Computed values

When BN* on Si-terminated TaSi2(10-12) is calculated with rev-vdW-DF2 (remark: this method missed its lab check), the formation energy E_f with respect to gaseous BH3, NH3 and H2 is -1.38 eV.

When N(CH3)2 transfer from Al(N(CH3)2)3Br* to the Al/Sc-terminated Al3Sc(111) surface to give Al(N(CH3)2)2Br* and N(CH3)2* is calculated with r2SCAN+rVV10//rev-vdW-DF2 (remark: this method puts whole depositions too far uphill), the reaction energy at infinite separation of the adsorbed species is -0.07 eV.

We ran ωB97X-D3(BJ) on the bimolecular gas-phase exchange ZnCl2 + SiH2Cl2 → ZnHCl + SiHCl3 and found that its distance between the Zn and Cl atoms of the reacting bond in the first reactant is 2.08 Å, its Mayer's bond order for the reacting zinc-chlorine bond in the first-listed reactant is 1.10, its Hirshfeld charge of Zn in the first reactant is 0.56 e, its Si–H bond length (reacting bond, second reactant) is 1.47 Å, its MBO(Si–H) for the reacting bond in the second reactant is 0.94 and its Hirshfeld atomic charge q(Si) in the second reactant is 0.35 e.

We ran r2SCAN meta-GGA on S on N's site next to a vacancy of Al in wurtzite AlN [P63mc] (charge -2) (remark: such values missed their lab check, which had only other elements) and found that its initial-state Al 2p BE shift vs. the perfect crystal (avg. of 2 atoms, 3.7 Å from defect center) is -1.38 eV.

We ran r2SCAN on r2SCAN+rVV10 geometries on intact adsorbed MoF6 on amorphous Al2O3 surface at a coverage of 7.2 OH per nm² (0.90 nm⁻² coverage) (remark: one small patch, and a learned potential made the glass; the surface is metastable, as it has a lower form; includes a rearrangement of the slab; at best metastable, as a reacted form is lower; a bond of the surface opens) and found that its change in vacuum level on adsorption (after minus before) is 0.63 eV.

When a B atom (in B2H5; bonded to 3 H and B, and to Ni and Al of the surface) of reacted B2H6 (split into B2H5 (on Al and Ni) and H (on Ni)) on bare NiAl (110) substrate (1.08 nm⁻² coverage) is calculated with r2SCAN ΔSCF on r2SCAN+rVV10 geometries (remark: its lab check passed, but had no case like this; other products may be lower), the BE(B 1s) relative to the Fermi edge with single-line experimental calibration is 188.75 eV.

When e + BrNO → O + NBr+ + 2e (dissociative ionization, gas phase) is calculated with r2SCAN-D4//ωB97X-D3(BJ) (remark: not checked against measurements), the thermodynamic threshold energy at 0 K is 16.18 eV.

We ran optB88-vdW//rev-vdW-DF2 on CpH adsorbed on Rh(111) (remark: the same calculation in rev-vdW-DF2 missed its lab check on binding energies) and found that its ΔG of adsorption at 200 °C and a pressure of 10 Pa, harmonic adsorbate model is -0.84 eV, its ΔG of adsorption at 300 °C and a pressure of 10 Pa, harmonic adsorbate model is -0.56 eV and its ΔG of adsorption at 400 °C and a pressure of 10 Pa, harmonic adsorbate model is -0.28 eV.

When the reaction CH3NH* → CH3N* + H* on Al-terminated Al3Ta(110) is calculated with optB88-vdW//rev-vdW-DF2 (remark: the same calculation in rev-vdW-DF2 missed its lab check), the ETS − EIS, with the adsorbed reactant as initial state is 1.44 eV.

When Co migration by the vacancy mechanism in Ta2C [P-3m1] (on Ta's site, paired with a vacancy of Ta, rich limits set by the pure elements or spontaneous vacancies, ignoring other compounds) is calculated with RPBE on r2SCAN geometries (remark: the same calculation in r2SCAN missed its lab check; diffusion in real samples may be far faster), the Ta-rich activation energy for diffusion via equilibrium vacancies is 7.34 eV and the C-rich activation energy for diffusion via equilibrium vacancies is 6.35 eV.

We ran PBEsol on HSE06 geometries on an O-on-N antisite in orthorhombic disilicon dinitride oxide [Cmc21, orthorhombic] (charge -2, spin 1/2, about C1 symmetry, nucleus: Si with 1 O at 1.64 Å and 3 N at 1.71 to 1.73 Å, 3.17 Å from the atom with the most spin) (remark: this charge is never the stable one) and found that its spin-up minus spin-down electron count in the atom's Voronoi cell is 0.015 electrons.

When the dissociation of gaseous Mo(C2H4)(CO)4 into Mo(CO)4 and C2H4 is calculated with PBE0-D3(BJ)//ωB97X-D3(BJ) (remark: not checked against measurements), the 0 K bond dissociation energy is 1.36 eV.

We ran r2SCAN on r2SCAN+rVV10 geometries on a surface F atom (bonded to Al of the adsorbate; 1.2 Å below the adsorbate-free surface's top heavy atom) beside reacted AlMe2(OiPr) (turned into C5H13AlFO (with F from the slab, on Si)) on Si(100)-(2×1) with two F atoms per dimer, one at each end (0.85 nm⁻² coverage) (remark: other products may be lower) and found that its ground-state QTAIM charge of F is -0.89 e and its Bader charge on F in the core-hole state, including the charge of the hole is -0.08 e.

We ran HSE06 hybrid DFT on the Ir interstitial in baddeleyite-type hafnia (spin-polarized, total moment 1 μB at charge state 0 and 0 μB at charge state -1, not the lowest-energy structure but a metastable one at charge state 0) (remark: one charge is never the lowest (negative U); such barriers missed their lab check, and real ones can be far lower) and found that its height of the crossing point above the initial-state minimum in the configuration coordinate diagram, electron capture at q = 0 is 0.33 eV and its Marcus-theory energy barrier to electron capture, initial charge 0 is 0.36 eV.

We ran RPBE on r2SCAN+rVV10 geometries on lone tantalum adatom on suspended monolayer 1H-MoS2 with one oxygen dopant replacing an S atom of the upper face (remark: the same calculation in r2SCAN+rVV10 missed its lab check) and found that its penetration transition-state energy vs. free atom is -1.20 eV and its transition-state energy of through-layer migration, adatom on the pristine layer as reference is 1.11 eV.

When a Si dopant on an Al site in zinc-blende aluminium phosphide (N_defect = 1e20 cm^-3, charge state +1, free-carrier scattering omitted) is calculated with r2SCAN + T-matrix and Boltzmann transport (remark: this method missed its lab check on dopants that give free carriers; the defect's scattering is probably a little low), the relative decrease in lattice thermal conductivity κL at room temperature is 16 % and the 300 K thermal resistivity rise due to defects is 1.7 m K/kW.

When an O atom (bonded to 2 In and 2 Zn; 3.71 Å from the defect) at interstitial H (charge -1; as a hydroxyl; nearest metals Zn at 2.7 Å, In at 2.8 Å, Ga at 2.8 Å, In at 3.0 Å and Zn at 3.1 Å) in InGaZnO4 (amorphous, low density, 5.24 g/cm³) is calculated with r2SCAN meta-GGA (remark: such values missed their lab check; a learned potential made the glass; metals trap two of the electrons, and in HSE06 such forms are almost never as stable as charge +1; includes a lasting rearrangement of the glass), the ¹⁷O QCC (C_Q) is 2.23 MHz and the quadrupolar asymmetry parameter ηQ is 0.04.

When a vacancy of O next to a vacancy of Zn in wurtzite ZnO [P63mc] (charge 0, atom: O with 3 Zn at 1.88 to 1.89 Å, 2.1 Å from the defect) is calculated with HSE06 ΔSCF on r2SCAN geometries (remark: such values missed their lab check), the change in oxygen 1s binding energy from its perfect-crystal value is -1.23 eV.

When a freestanding (011)-oriented nonpolar Pbcn ZrO2 thin film with a thickness of 12 cation layers (indexed with a = 5.0 Å, b = 5.6 Å, c = 5.2 Å, no adsorbates) is calculated with r2SCAN on r2SCAN+rVV10 geometries (remark: not checked against measurements), the E_rel of the parent crystal (reference: bulk monoclinic P21/c) is 125.9 meV per cation.

We ran ωB97M-V/C-PCM//B3LYP-D4 on the aqueous cleavage of the Hf-N bond of Hf(NH2)3-NHHf(NH2)3 (a cluster model of a nitrogen-rich nitride of Hf) by HF2⁻ (3 further explicit waters, etchant at 1 mol/L, a path on which the metal first binds the new group) (remark: this method missed its lab check; the metal has fewer neighbors than in many solids, so may react far more easily than its film; the metal may hold too few waters; ωB97M-V's barriers on metals are below measured ones; forms with a further bridge, which can be much lower, were left out) and found that its largest free energy barrier at 25 °C measured from the reactants or any preceding minimum is 68.2 kJ/mol and its log10 of the per-bond transition state theory rate in s⁻¹ at 25 °C in 1 M etchant is 0.8.

We ran r2SCAN-D4/SMD//B3LYP-D4 on the cleavage of the Si–Si bond in the Si cluster model Si(SiH3)(OH)F-SiH3 by HF in water (plus 3 explicit H2O, etchant conc. 1 M, proceeding associatively) (remark: this method missed its lab check) and found that its largest free energy barrier at 25 °C measured from the reactants or any preceding minimum is 69.7 kJ/mol and its log10 of the per-bond transition state theory rate in s⁻¹ at 25 °C in 1 M etchant is 0.6.

When gaseous NiFCl⁺ (quartet, cation of: chlorofluoronickel) is calculated with ωB97X-D3(BJ) (remark: a ground state's spin is unsure), the harmonic frequency 1 of 4 (lowest to highest) is 35 cm-1, the harmonic frequency 2 of 4 (lowest to highest) is 122 cm-1, the harmonic frequency 3 of 4 (lowest to highest) is 246 cm-1 and the harmonic frequency 4 of 4 (lowest to highest) is 801 cm-1.

We ran HISS + one-dimensional multiphonon theory with HSE06 coupling on a S dopant on a N site in β-silicon nitride (N site surrounded by 3 Si atoms averaging 1.73 Å away, m_tot(q = +1) = 0 μB, m_tot(q = 0) = 1 μB) (remark: one charge is never the lowest (negative U); one vibration describes it poorly; such values missed their lab check badly, and real capture can be far faster) and found that its direct non-radiative multiphonon capture cross-section for holes at room temperature, defect initially in charge state 0 is 3.4e-23 cm².

We ran PBE0-D3(BJ)//ωB97X-D3(BJ) on e + AlBr → Al+ + Br- + e (ion-pair production, gas phase) (remark: not checked against measurements) and found that its thermodynamic threshold energy at 0 K is 7.27 eV.

We ran scalar-relativistic r2SCAN on the aluminum–phosphorus neutral-atom pair in isolation (for the lowest-energy unrestricted determinant found) and found that its Nα − Nβ at R = 1.2 Å is 0.00, its Nα − Nβ at R = 1.3 Å is 0.00, its Nα − Nβ at R = 1.4 Å is 0.00, its Nα − Nβ at R = 1.5 Å is 0.00, its Nα − Nβ at R = 1.6 Å is 0.00 and its Nα − Nβ at R = 1.8 Å is 0.00.

We ran r2SCAN ΔSCF on r2SCAN+rVV10 geometries on a Cl atom (bonded to Si; one of 3 alike) of intact adsorbed Si2Cl6 on Ru(0001), with a quarter layer of O in hcp hollows (2×2) (coverage 0.99 per nm²) (remark: its lab check passed, but had no case like this; at best metastable, as a reacted form is lower) and found that its BE(Cl 2p3/2) relative to the Fermi edge with single-line experimental calibration is 199.13 eV.

When the O atom (of those within 4 Å) whose 1s level changes most at an O vacancy holding one H (charge -1; with two electrons trapped on metals) in amorphous In-Zn oxide (In:Zn = 1:2) is calculated with LAK ΔSCF on r2SCAN geometries (remark: not checked against measurements; a learned potential made the glass; most sites may ionize in a larger cell; most sites are probably less stable than at charge +1), the 1σ spread of the O 1s core-level binding-energy shift over 4 sites is 0.64 eV.

We ran HSE06 hybrid DFT on interstitial C near SiO2 on the (0001) and (000-1) faces of 4H-SiC (interface 1 of 4H-SiC(0001) (Si face) with SiO2, 4.2 Å into the 4H-SiC, 1 C + 2 Si neighbours bonded for q = +2, 1 C + 3 Si for q = -2) (remark: one site in one model) and found that its net spin polarization N↑ − N↓ in charge state 0 is 2 Bohr magnetons, its d_min of the C atom (bond to C, q = 0) is 1.37 Å, its atomic charge of C in the intrinsic atomic orbital basis, charge state 0 is -0.61 e and its peak single-atom spin from Hirshfeld population analysis, on C, in the 0 charge state is 0.55 Bohr magnetons.

We ran transition-state theory on rev-vdW-DF2//r2SCAN+rVV10 on Hf(NO3)4 adsorbed on a full inhibitor layer of acetic acid (bound by AcOH + OH* → C2H3O2* + H2O; 3.4 per nm²) on a-SiO2 with a surface OH coverage of 4.1 per nm² (supercell area of 1.45 nm²) (remark: not checked against measurements; one patch of a glass that a learned potential made; the slab has a lower form; with estimated vibrations) and found that its Arrhenius activation energy for molecular desorption (250 °C) is 1.23 eV, its log10[k_des,mol (s⁻¹)] at 150 °C is 5.9, its log10[k_des,mol (s⁻¹)] at 250 °C is 8.7 and its log10[k_des,mol (s⁻¹)] at 350 °C is 10.6.

When the reaction BH2* + H* → BH* + H2(g) (elimination from an adsorbed fragment; the group's H leaves with the other site's H) at neighbouring atoms of two dimers in one row (Ge-BH2 and Ge-H) on otherwise H-covered Si(001) with a (2×1) reconstruction (surface supercell of 2.36 nm²) is calculated with r2SCAN+rVV10 (remark: not checked against measurements; the surface rearranged as it relaxed), the ΔEr at the best site identified, products at infinite separation is 0.86 eV.

When the gas-phase reaction Si(nPr)(OMe)3 + HF → SiF(OMe)3 + C3H8 is calculated with transition-state theory on ωB97M-V//PBE0-D3(BJ) (remark: not checked against measurements; the barrier from the reactants' complex may be much higher), the log10 of the pseudo-first-order rate constant in s⁻¹ at 100 Pa of co-reactant and 200 °C is -12.6, the log10 of the pseudo-first-order rate constant in s⁻¹ at 100 Pa of co-reactant and 300 °C is -10.0 and the log10 of the pseudo-first-order rate constant in s⁻¹ at 100 Pa of co-reactant and 400 °C is -8.2.

We ran r2SCAN+rVV10 on CaGeO3 (hexagonal, 4H polytype) (unstressed) (remark: not checked against measurements; the 4H hexagonal cell's phonons weren't tested) and found that its energy with the perovskite phase taken as zero is 335.3 meV per formula unit.